First-principles data

[ωB97M-V//ωB97X-D3(BJ)] gaseous La(OMe), name: methoxolanthanum: La 5d character of the excess-electron orbital in the relaxed anion = 94 %, excess-electron orbital weight outside the occupied free-atom shells (relaxed anion) = 6 %, root-mean-square radius of the excess electron's orbital at the optimized anion geometry = 2.0 Å